With r²SCAN, we obtain for Ba substituting for La in SrLa2O4 (space group Cmcm) (12.5% Ba) (remark: doubtful: the cells may differ in a second way, such as a distortion that only some of them made, so their differences needn't come from the stated change) a maximum local spin moment of 0.206 μB.